Calculated properties

Calculations on the TiW3N4(1 0 0) surface in Imm2, #44 (4.3 Å film) with HSE06 yield a calculated bandgap of 0.00 eV.

Calculations on ordered Rb0.75K0.25Cl2 in P1, #1 with HSEsol yield a calculated bandgap of 3.72 eV.

With HSE06, we obtain for the Pt5Cu4(1 0 0) surface in I4/mmm, #139 (12.1 Å film) a calculated bandgap of 0.00 eV.

Calculations on the (110) surface of CaScSe2 in P4/mmm (11.2 Å film) with PBEsol yield a calculated bandgap of 0.00 eV.

With HISS, we obtain for the La2WN4(0 1 0) surface in Fddd, #70 (10.6 Å film) a calculated bandgap of 2.56 eV.

With HSE06@PBE, we obtain for B6Sb in R-3m, #166 a calculated bandgap of 2.85 eV.

With HSE06, we obtain for the (100) surface of Rb2CuAuCl2Br4 in I4/mmm (11.1 Å film) a calculated bandgap of 1.13 eV.

Calculations on CdGaAsS in R3m with HSE06 yield a calculated bandgap of 1.35 eV.

Calculations on the FeCo6Pd(11-20) surface in P3m1, #156 (6.3 Å film) with HSE12 yield a calculated bandgap of 0.00 eV.

With HISS, we obtain for the (100) surface of BeAg2SnS4 in I-4 (11.3 Å film) a calculated bandgap of 2.92 eV.

With r²SCAN, we obtain for the VMnFeGa(1 1 0) surface in F-43m, #216 (8.0 Å film) (remark: doubtful) a calculated bandgap of 0.00 eV.

Calculations on the (001) surface of SrCa2Ir in Cmcm (13.8 Å film) with PBEsol yield a calculated bandgap of 0.00 eV.

With r2SCAN+D3(BJ)+SOC, we obtain for NbRu3Ge2 in P4/mmm, #123 a calculated bandgap of 0.00 eV.

Calculations on a (111) slab of Y6Al2C (about 11 Å thick (on the ordered crystal's own axes)) with LDA yield a calculated bandgap of 0.00 eV.

With HISS, we obtain for a (100) film of HfTiV2O8 (about 10 Å thick (on the ordered crystal's own axes), with S for the outermost O) a calculated bandgap of 0.00 eV.

Calculations on SbSeCl in R-3m, #166 with TASK yield a calculated bandgap of 1.66 eV.

Calculations on YNbN2O in Pmc21 with HISS yield a calculated bandgap of 3.85 eV.

Calculations on the TaFe2Pt(1 0 0) surface in I-4m2, #119 (7.4 Å film) with optB88-vdW yield a calculated bandgap of 0.00 eV.

Calculations on the (100) surface of IrNi4 in I4/m (8.4 Å film) with PBEsol yield a calculated bandgap of 0.00 eV.

With Hartree-Fock, we obtain for RaCaScSbO6 in F-43m, #216 a calculated bandgap of 14.16 eV.

Calculations on the Hf2In5(1 0 0) surface in P4/mbm, #127 (15.3 Å film) with TASK yield a calculated bandgap of 0.00 eV.

With HSEsol, we obtain for NdNi2Sb2 in P4/nmm, #129 a calculated bandgap of 0.00 eV.

With PBEsol, we obtain for the La2Y2Ge2O(1 0 0) surface in I4/mmm, #139 (4.5 Å film) a calculated bandgap of 0.00 eV.

Calculations on FeZn in P4/mmm, #123 with HISS yield a calculated bandgap of 0.00 eV.